C24H16N2 in Cm, #8 | r2SCAN+rVV10 shifted to the HSE06 gap | static index of refraction (electronic only): 1.95 | high-frequency dielectric constant: 3.82 | n at 589 nm: 2.05 | long-wavelength Δn: 0.460 | double refraction for 589 nm light: 0.536 | Abbe number (ν_d): 12
TeSe2 in R-3m, #166 | r2SCAN+rVV10 shifted to the HSE06 gap | static index of refraction (electronic only): 4.25 | high-frequency dielectric constant: 18.1 | n at 589 nm: 5.11 | long-wavelength Δn: 0.644 | double refraction for 589 nm light: 1.014 | direct-transition absorption onset at α = 1 × 10⁴ cm⁻¹: 1.08 eV
ZnO in I4cm, #108 | r2SCAN shifted to the HSE06 gap | static index of refraction (electronic only): 1.87 | high-frequency dielectric constant: 3.49 | n at 589 nm: 1.95 | long-wavelength Δn: 0.017 | double refraction for 589 nm light: 0.032 | direct-transition absorption onset at α = 1 × 10⁴ cm⁻¹: 2.70 eV [measured: ZnO (P63mc): refractive index 2.01 (average index), electronic permittivity 3.7 (optical frequencies); ZnO (zincite, P63mc): size of the birefringence 0.016 (at 589 nm, natural crystal, 99.63% ZnO)]
KFeH4P4O14 in P-1 | r2SCAN+U+rVV10 shifted to the HSE06 gap | static index of refraction (electronic only): 1.61 | high-frequency dielectric constant: 2.60 | n at 589 nm: 1.63 | long-wavelength Δn: 0.045 | double refraction for 589 nm light: 0.049 | Abbe number (ν_d): 45
C9H13Cl2N3O4PtS in P-1, #2 | r2SCAN+rVV10 shifted to the HSE06 gap | static index of refraction (electronic only): 1.83 | high-frequency dielectric constant: 3.35 | n at 589 nm: 1.91 | long-wavelength Δn: 0.266 | double refraction for 589 nm light: 0.353 | direct-transition absorption onset at α = 1 × 10⁴ cm⁻¹: 2.65 eV
Na2V3O7 in P-3 | r2SCAN+U shifted to the HSE06 gap | static index of refraction (electronic only): 1.87 | high-frequency dielectric constant: 3.49 | n at 589 nm: 1.91 | long-wavelength Δn: 0.083 | double refraction for 589 nm light: 0.084 | Abbe number (ν_d): 26
NpOCl4 in I4/m, #87 | r2SCAN+rVV10 shifted to the HSE06 gap | static index of refraction (electronic only): 2.16 | high-frequency dielectric constant: 4.69 | n at 589 nm: 2.38 | long-wavelength Δn: 0.190 | double refraction for 589 nm light: 0.273 | direct-transition absorption onset at α = 1 × 10⁴ cm⁻¹: 2.79 eV
Na2CaNpO4 in P2/m, #10 | r2SCAN shifted to the HSE06 gap | static index of refraction (electronic only): 1.83 | high-frequency dielectric constant: 3.34 | n at 589 nm: 1.87 | long-wavelength Δn: 0.134 | double refraction for 589 nm light: 0.163 | Abbe number (ν_d): 28
C4H4ClNOS in P21/c | r2SCAN+rVV10 shifted to the HSE06 gap | static index of refraction (electronic only): 1.80 | high-frequency dielectric constant: 3.25 | n at 589 nm: 1.85 | long-wavelength Δn: 0.352 | double refraction for 589 nm light: 0.393 | Abbe number (ν_d): 20
C4H5CdN3O6 in P21/c, #14 | r2SCAN+rVV10 shifted to the HSE06 gap | static index of refraction (electronic only): 1.67 | high-frequency dielectric constant: 2.80 | n at 589 nm: 1.70 | long-wavelength Δn: 0.227 | double refraction for 589 nm light: 0.244 | Abbe number (ν_d): 38
CsPr2Ag3Te5 in Cmcm, #63 | r2SCAN+rVV10 shifted to the HSE06 gap | static index of refraction (electronic only): 2.92 | high-frequency dielectric constant: 8.55 | n at 589 nm: 3.73 | long-wavelength Δn: 0.180 | double refraction for 589 nm light: 0.236 | direct-transition absorption onset at α = 1 × 10⁴ cm⁻¹: 2.03 eV
BaY2F8 in P4/mmm, #123 | r2SCAN shifted to the HSE06 gap | static index of refraction (electronic only): 1.47 | high-frequency dielectric constant: 2.17 | n at 589 nm: 1.48 | long-wavelength Δn: 0.007 | double refraction for 589 nm light: 0.007 | Abbe number (ν_d): 94 [measured: BaY2F8 (monoclinic, C2/m): refractive index 1.51 (at 1000 nm, average over directions)]
EuB12H12 in P31c, #159 | r2SCAN shifted to the HSE06 gap | static index of refraction (electronic only): 1.78 | high-frequency dielectric constant: 3.15 | n at 589 nm: 1.80 | long-wavelength Δn: 0.005 | double refraction for 589 nm light: 0.005 | Abbe number (ν_d): 43
high carnegieite (NaAlSiO4) | r2SCAN shifted to the HSE06 gap | static index of refraction (electronic only): 1.48 | high-frequency dielectric constant: 2.18 | n at 589 nm: 1.49 | Abbe number (ν_d): 73 | direct-transition absorption onset at α = 1 × 10⁴ cm⁻¹: 7.54 eV | calculated excess of the optical onset over the energy gap: 1.23 eV [measured: NaAlSiO4 (nephelite, P63): refractive index 1.537 (at 589 nm, single value)]
BaMg2Se3 in Immm, #71 | r2SCAN+rVV10 shifted to the HSE06 gap | static index of refraction (electronic only): 2.29 | high-frequency dielectric constant: 5.24 | n at 589 nm: 2.40 | long-wavelength Δn: 0.061 | double refraction for 589 nm light: 0.073 | direct-transition absorption onset at α = 1 × 10⁴ cm⁻¹: 3.19 eV
Cs2LiGeBr5 in Cmc21, #36 | r2SCAN+rVV10 shifted to the HSE06 gap | static index of refraction (electronic only): 1.89 | high-frequency dielectric constant: 3.59 | n at 589 nm: 1.96 | long-wavelength Δn: 0.059 | double refraction for 589 nm light: 0.070 | Abbe number (ν_d): 18
RaIrF6 in R-3, #148 | r2SCAN shifted to the HSE06 gap | static index of refraction (electronic only): 1.67 | high-frequency dielectric constant: 2.79 | n at 589 nm: 1.74 | long-wavelength Δn: 0.062 | double refraction for 589 nm light: 0.094 | direct-transition absorption onset at α = 1 × 10⁴ cm⁻¹: 2.24 eV
Rb2HgMnBr6 in C2/m, #12 | r2SCAN+U+rVV10 shifted to the HSE06 gap | static index of refraction (electronic only): 2.02 | high-frequency dielectric constant: 4.10 | n at 589 nm: 2.19 | long-wavelength Δn: 0.065 | double refraction for 589 nm light: 0.091 | direct-transition absorption onset at α = 1 × 10⁴ cm⁻¹: 2.61 eV
Pd2GeO6 in Pnnm, #58 | r2SCAN shifted to the HSE06 gap | static index of refraction (electronic only): 2.85 | high-frequency dielectric constant: 8.13 | n at 589 nm: 3.35 | long-wavelength Δn: 0.276 | double refraction for 589 nm light: 0.309 | direct-transition absorption onset at α = 1 × 10⁴ cm⁻¹: 2.05 eV
C2H10AlB5N2O10 in Pc | r2SCAN+rVV10 shifted to the HSE06 gap | static index of refraction (electronic only): 1.52 | high-frequency dielectric constant: 2.32 | n at 589 nm: 1.53 | long-wavelength Δn: 0.032 | double refraction for 589 nm light: 0.033 | Abbe number (ν_d): 85
C3H7N3O5 in C2/c, #15 | r2SCAN+rVV10 shifted to the HSE06 gap | static index of refraction (electronic only): 1.63 | high-frequency dielectric constant: 2.64 | n at 589 nm: 1.64 | long-wavelength Δn: 0.312 | double refraction for 589 nm light: 0.330 | Abbe number (ν_d): 48
Sr2BiInO6 in P21/c, #14 | r2SCAN shifted to the HSE06 gap | static index of refraction (electronic only): 2.14 | high-frequency dielectric constant: 4.57 | n at 589 nm: 2.31 | long-wavelength Δn: 0.014 | double refraction for 589 nm light: 0.011 | direct-transition absorption onset at α = 1 × 10⁴ cm⁻¹: 2.54 eV
C4H9Br2NO2Pb2 in P-1, #2 | r2SCAN shifted to the HSE06 gap+SOC | static index of refraction (electronic only): 1.95 | high-frequency dielectric constant: 3.81 | n at 589 nm: 2.03 | long-wavelength Δn: 0.097 | double refraction for 589 nm light: 0.123 | Abbe number (ν_d): 17
CaZnOSe in Cmc21, #36 | r2SCAN shifted to the HSE06 gap | static index of refraction (electronic only): 2.15 | high-frequency dielectric constant: 4.64 | n at 589 nm: 2.24 | long-wavelength Δn: 0.119 | double refraction for 589 nm light: 0.145 | Abbe number (ν_d): 18
RaAl2Se4 in I422 | r2SCAN+rVV10 shifted to the HSE06 gap | static index of refraction (electronic only): 2.19 | high-frequency dielectric constant: 4.80 | n at 589 nm: 2.28 | long-wavelength Δn: 0.063 | double refraction for 589 nm light: 0.072 | Abbe number (ν_d): 20
Cd(H2PO4)2·2H2O in P21/c, #14 | r2SCAN+rVV10 shifted to the HSE06 gap | static index of refraction (electronic only): 1.56 | high-frequency dielectric constant: 2.43 | n at 589 nm: 1.57 | long-wavelength Δn: 0.056 | double refraction for 589 nm light: 0.058 | Abbe number (ν_d): 81
SrNb2O6 in C2/m, #12 | r2SCAN shifted to the HSE06 gap | static index of refraction (electronic only): 1.98 | high-frequency dielectric constant: 3.90 | n at 589 nm: 2.02 | long-wavelength Δn: 0.131 | double refraction for 589 nm light: 0.138 | Abbe number (ν_d): 33
Sn3As4 in P-43m, #215 | r2SCAN+rVV10 shifted to the HSE06 gap | static index of refraction (electronic only): 3.85 | high-frequency dielectric constant: 14.8 | n at 589 nm: 5.08 | direct-transition absorption onset at α = 1 × 10⁴ cm⁻¹: 1.20 eV | calculated excess of the optical onset over the energy gap: 0.11 eV | direct-transition absorption onset at α = 10 × 10⁴ cm⁻¹: 1.80 eV
BaSnV2O8 in P-3, #147 | r2SCAN shifted to the HSE06 gap | static index of refraction (electronic only): 1.91 | high-frequency dielectric constant: 3.66 | n at 589 nm: 1.96 | long-wavelength Δn: 0.064 | double refraction for 589 nm light: 0.068 | Abbe number (ν_d): 29
Mo3SeCl7 in P3m1, #156 | r2SCAN+U+rVV10 shifted to the HSE06 gap | static index of refraction (electronic only): 2.23 | high-frequency dielectric constant: 4.95 | n at 589 nm: 2.40 | long-wavelength Δn: 0.127 | double refraction for 589 nm light: 0.181 | direct-transition absorption onset at α = 1 × 10⁴ cm⁻¹: 2.46 eV
BaFe4InO7 in P21 | r2SCAN+U shifted to the HSE06 gap | static index of refraction (electronic only): 2.13 | high-frequency dielectric constant: 4.52 | n at 589 nm: 2.38 | long-wavelength Δn: 0.049 | double refraction for 589 nm light: 0.237 | direct-transition absorption onset at α = 1 × 10⁴ cm⁻¹: 2.16 eV
KAu3TiSe4 in P-43m, #215 | r2SCAN+rVV10 shifted to the HSE06 gap | static index of refraction (electronic only): 2.75 | high-frequency dielectric constant: 7.55 | n at 589 nm: 3.16 | direct-transition absorption onset at α = 1 × 10⁴ cm⁻¹: 1.68 eV | calculated excess of the optical onset over the energy gap: 0.78 eV | direct-transition absorption onset at α = 10 × 10⁴ cm⁻¹: 2.44 eV